## In5AlP5Sb [Pmm2]
DFT (PBEsol) results
remark: doubtful: the gap is so narrow that the bands may be inverted
conduction-band effective mass: 0.05 mₑ

## 4H-silicon carbide [P63mc], shear strain of +1.5% between the [1-100] and [11-20] directions
DFT (r2SCAN) results
conduction-band effective mass: 0.35 mₑ
observed: unstrained SiC (4H, P63mc): electron mass 0.36 m_e (300 K)

## Mg2La3LuO8 [Amm2]
DFT (r2SCAN) results
conduction-band effective mass: 0.56 mₑ

## CaIrO3-type magnesium metagermanate
SCAN+rVV10 results
conduction-band effective mass: 0.31 mₑ

## 3R beta-CuCNS, -1.6% axial strain in the [11-20] direction
hybrid DFT (HSE06) results
conduction-band effective mass: 0.51 mₑ

## Ba3PbO4 [Cmmm]
DFT (r2SCAN) results
remark: doubtful
conduction-band effective mass: 0.60 mₑ

## 4H-GeC [P63mc], -4.5% uniaxial strain along [0001]
DFT (PBEsol) results
conduction-band effective mass: 0.34 mₑ

## Pb4SSe2Te [Cmme]
DFT (r2SCAN) results
remark: doubtful
conduction-band effective mass: 0.17 mₑ

## C16H30Si2 [P-1], P = 1 GPa
DFT (PBEsol) results
remark: doubtful
conduction-band effective mass: 4.93 mₑ

## Cs2Rb2Mg4Sb3As [I4mm], in the Cs2K2Mg4Sb3As lattice
HISS results
conduction-band effective mass: 0.30 mₑ

## β-lutetium pyrosilicate, P = 3 GPa
TM results
conduction-band effective mass: 0.47 mₑ

## BeZn3Se4 [P-43m]
MS-B86bl results
conduction-band effective mass: 0.15 mₑ

## CO2 (carbon dioxide) [Pbcn]
DFT-LDA results
conduction-band effective mass: 0.74 mₑ

## In2Ga3P4Sb [Cm], +1.2% uniaxial strain along [010]
DFT (r2SCAN) results
remark: doubtful
conduction-band effective mass: 0.08 mₑ

## BeZn3TeS3 [Imm2], ordering with Cm symmetry, 42% of pairs unlike
rSCAN results
conduction-band effective mass: 0.24 mₑ

## CuNbO3 [R-3]
DFT-LDA results
conduction-band effective mass: 2.38 mₑ

## InAlPAs [P3m1]
HLE17 results
conduction-band effective mass: 0.11 mₑ

## Sr2Zr3O8 [C2/m]
DFT-LDA results
conduction-band effective mass: 1.28 mₑ

## C2H4S2 [Pna21]
HSE06+D3 results
conduction-band effective mass: 2.39 mₑ

## PbZnTe2 [C2/m]
DFT (r2SCAN) results
conduction-band effective mass: 0.20 mₑ

## C7H13ClN2O5 [P21/c], shear strain of +1.2% between the [001] and [010] directions
r2SCAN+D3(BJ) results
conduction-band effective mass: 3.63 mₑ

## Y2OS2 [P4/nmm]
HSE06+D3(BJ) results
conduction-band effective mass: 0.36 mₑ

## ScLiHfSe4 [Imma]
DFT (PBEsol) results
conduction-band effective mass: 0.35 mₑ

## Cs2PbZn2S4 [C2/m], (001) plane strained biaxially by +1.6%, remaining dimensions unchanged
r2SCAN-L results
conduction-band effective mass: 0.54 mₑ

## wolframite-type indium niobate, +0.5% axial strain in the [010] direction
DFT (PBEsol) results
conduction-band effective mass: 1.10 mₑ

## Al5Ga3N8 [C222], +1.5% axial strain in the [100] direction
DFT (PBEsol) results
conduction-band effective mass: 0.33 mₑ

## Sc3GaAl2N6 [Cm], +1.6% axial strain along [001] at fixed cross-section
SCAN results
conduction-band effective mass: 0.81 mₑ

## BaSr2AlO4F [I4/mcm]
DFT (PBEsol) results
conduction-band effective mass: 0.38 mₑ

## BaCu2O2 [I41/amd]
optB88-vdW results
conduction-band effective mass: 0.32 mₑ

## Lu2AlNbO7 [Cm]
DFT (PBEsol) results
remark: doubtful
conduction-band effective mass: 2.69 mₑ

## delafossite InAgO2 [R-3m], shear strain of +2.25% between the [1-100] and [11-20] directions
DFT (r2SCAN) results
conduction-band effective mass: 0.32 mₑ

## AgBiTe2 (silver bismuth telluride) [R3m]
DFT (PBEsol) results
remark: doubtful
conduction-band effective mass: 0.35 mₑ